First-principles data

According to DFT (r2SCAN), Sr2SiO4 (space group P2_1/m) has a Si-site bond length averaged over the 4 nearest neighbours of 1.637 angstrom.
According to DFT (r2SCAN), Si2Ge3 (space group C2/m) has a Si-site bond length averaged over the 4 nearest neighbours of 2.389 angstrom.
At the DFT (r2SCAN) level, Cu2SiSTeSe (space group P2_1) shows a Si-site bond length averaged over the 4 nearest neighbours of 2.318 angstrom.